Simulation summary

| Compound | Symmetry | Method | Electron effective mass m* [m_0] |
|---|---|---|---|
| MgCaCs2P2 | P-4m2 | DFT (PBEsol) | 0.29 |